compound  space group  system  functional  remark  net spin moment [μB/atom]
vanadium(IV) telluride  R3m  isolated sheet, 4 layers  rev-vdW-DF2  -  0.29
BrCrTe  P-1  -  optB88-vdW  -  1.00
dicesium plutonyl tetrachloride  C2/m  -  PBEsol  -  0.22
V3Fe2  P4/mmm  (110) surface, 8.1 Å film  PBEsol  -  0.04
EuGeLi2S4  I-42m  (100)-oriented surface, 6.5 Å film  PBEsol  -  0.88
Bi2Li3Nd  P-3m1  -  TASK  -  0.54
CsCuF3  P4/mbm  (100)-oriented surface, 6.4 Å film  LDA  -  0.00
InPu2Rh2  P4/mbm  (100)-oriented surface, 11.1 Å film  HSE06  -  2.10
CCrMoN  P-3m1  (11-20)-oriented surface, 6.9 Å film  r²SCAN  doubtful  0.31
nickel tungsten oxide  P2/c  -  vdW-DF  not the ground state  0.33
CrGaRuV  F-43m  (110)-oriented surface, 4.2 Å film  PBEsol+SOC  doubtful  0.56
BMn2Rh6  Fm-3m  -  r2SCAN+rVV10  -  0.92
F6MoZn  C2/m  isolated sheet, 1 layer  HSE06  -  0.25
FeB4  P63/mmc  -  PBEsol  -  0.08
CuDyOSe  P4/nmm  -  HSE06  not the ground state  1.25
CeGe2Rh2  I4/mmm  (100)-oriented surface, 8.2 Å film  HISS  -  0.21
SnTe8Ti4  F-43m  (001)-oriented surface, 5.6 Å film  PBEsol  -  0.00
Ce4N2Se3  -  slab model of the (110) surface, about 8 Å thick, with S for the outermost Se  PBEsol  -  0.38
Ag4CoNi5Rh2  P1  -  PBEsol  -  0.46
CoNiRu  C2/m  (100)-oriented surface, 10.5 Å film  HSE06  -  1.55
Mo4AlS8  I-4m2  (001) surface, 14.5 Å film  PBEsol  -  0.01
Co4Cu5Ni4Ru  Pm  -  r²SCAN  -  0.74
RhCo3Ni2  Pm  -  r²SCAN  -  1.34
ScFeCo2Sb2  Pmn21  (100) surface, 8.3 Å film  LDA  -  0.45
CeGe2Ni2  I4/mmm  (100)-oriented surface, 4.1 Å film  PBEsol  -  0.14
CrIr5  P4/mmm  (110) surface, 5.7 Å film  r2SCAN+rVV10  -  0.34
MgMnO6PbZn  R3  -  PBEsol+SOC  -  0.30
NaMnCl3  R-3  (10-11) surface, 5.4 Å film  r²SCAN  -  1.00
CaFeO2Cl  C2/m  -  r²SCAN  not the ground state  1.00
CoFe2Pt3  P2/m  (110)-oriented surface, 9.2 Å film  PBEsol  -  1.51
Mn2S6Sn  C2/m  isolated sheet, 2 layers  r2SCAN+rVV10  -  0.67
Sr8RuIrO12  R-3  -  MVS  -  0.14